- gas-phase ligand exchange SiH3N(CH3)2 + Si(CH3)3(N(CH3)2) → SiH2(N(CH3)2)2 + SiH(CH3)3: PBE0-D3(BJ)//ωB97X-D3(BJ) (remark: not checked against measurements) 298 K reaction enthalpy -14.8 kJ/mol